Calculated properties

When β-MoGe2 in I4/mmm is calculated with r²SCAN (remark: without LO-TO splitting), the highest Γ-point phonon frequency is 266 cm-1.
When SrAlNbO5 in C2/c is calculated with r²SCAN (remark: without LO-TO splitting), the highest Γ-point phonon frequency is 916 cm-1.
We ran r2SCAN+rVV10 on C4H12Cl2FeO4 in P2_1/c (remark: without LO-TO splitting) and found that its highest Γ-point phonon frequency is 3462 cm-1.
We ran r²SCAN on CsBO2 in R-3c (remark: without LO-TO splitting) and found that its highest Γ-point phonon frequency is 1526 cm-1.
When cubic Ni-I boracite (Ni3B7O13I) is calculated with r2SCAN+U (remark: without LO-TO splitting), the highest Γ-point phonon frequency is 1243 cm-1.
We ran r²SCAN on ScSnF7 in P2_1/c (remark: without LO-TO splitting) and found that its highest Γ-point phonon frequency is 671 cm-1.
When Bi2S3 in R-3m is calculated with r2SCAN+rVV10 (remark: without LO-TO splitting), the highest Γ-point phonon frequency is 269 cm-1.
When Ti3Zn3C in Fd-3m is calculated with r²SCAN (remark: without LO-TO splitting), the highest Γ-point phonon frequency is 585 cm-1.